We ran r2SCAN with HSE06 band edges on Si(001) with a Ti₂In₅ overlayer (remark: this method failed its lab check) and found that its E_c − E_F at the interface is 0.43 eV and its E_F − E_v at the interface is 0.69 eV.
We ran r2SCAN+rVV10 on a TiSi₂(111) [Fddd]/trigonal BaMg₂As₂(0001) stack and found that its minimum interfacial distance is 2.50 Å and its interface dipole Δ is 1.40 eV.
When the Cu(001)/Ca-terminated CaSnO₃(010) interface is calculated with r2SCAN+rVV10 (remark: this method failed a lab check: a work of adhesion's change between two substrates), the work of separation is 1.04 J/m2, the W_ad (capped at 2γ_metal) is 1.04 J/m2 and the angle of contact is 119 deg.
We ran r2SCAN+rVV10 with HSE06 band edges on the β-Zr₂N₂S(0001)/trigonal Hf₂N₂S(0001) interface and found that its valence band offset (Zr₂N₂S relative to Hf₂N₂S) is -0.14 eV and its conduction band offset (Zr₂N₂S relative to Hf₂N₂S) is -0.46 eV.